formula, case, theory, result
gaseous OsO3F⁻, "singlet, anion of: fluorotrioxoosmium", ωB97X-D3(BJ), Hirshfeld charge q(Os) 0.51 e; lowest Hirshfeld (stockholder) charge at any one oxygen centre -0.39 e; highest net charge on an individual oxygen atom from Hirshfeld population analysis -0.37 e; Hirshfeld charge q(F) -0.36 e
gaseous OsF⁻, "quintet, anion of: osmium monofluoride", ωB97X-D3(BJ), Hirshfeld charge q(Os) -0.59 e; Hirshfeld charge q(F) -0.41 e; Hirshfeld spin on Os 3.81; Hirshfeld spin on F 0.19